DFT results

1. BaSr2Y6O12 (P-6): r2SCAN, at 300 K with vibrations r2SCAN volume at room temperature including vibrational effects 15.19 Å^3/atom